First-principles data

Q: What does LDA give for the (100) surface of Fe2Co [Fmmm] (4.2 Å film)?
A: The N(E) within ~0.2 eV of E_F is 1.532 states/eV per atom, the spin polarisation of the electronic states near the Fermi level is -71.16 % and the maximum spin magnetic moment on a single atom is 2.994 μB.

Task: estimate the optB88-vdW result for a neutral Ir vacancy defect in orthorhombic IrCuAl2 [Pmmm] (32-atom supercell at -3% equibiaxial strain parallel to (100), pure elements as reservoirs) (remark: doubtful: it includes the strain energy of another functional's geometry).
Answer: formation energy 1.00 eV